Computed values

formula, space group, method, intraband plasma frequency [eV]
Sc₃OsC₄, "Immm, No. 71", "r2SCAN, from the optical spectrum", 3.54
LiCdIn, "Pmma, No. 51", "r2SCAN, from the optical spectrum", 5.07